Calculated properties

Formula & System & Functional & Remark & log10 uptake-rate ratio, Mo(110) over InGaZnO₄, at 250 °C (lower bound) & log10(uptake rate on Mo(110) / uptake rate on InGaZnO₄) at 250 °C, upper limit \\
\hline
Mo(110) (clean) vs. a-InGaZnO₄ (6.9 OH nm⁻²) & initial uptake of MoO2Cl2 after the inhibitor aniline (100 Pa; a layer with a one-molecule gap in each cell wherever it stays), precursor at 10 Pa & transition-state theory on r²SCAN+rVV10 (no better than guessing on published processes) & this method missed its lab check on sticking probabilities; first steps on ideal surfaces, not a film's selectivity; one patch of a glass that a learned potential made; the limits are for a further step that takes 1 s or no time; the slab has a lower form; this approach missed its lab check on selectivity; uptake on Mo(110) may be too high & 1.8 & 10.1 \\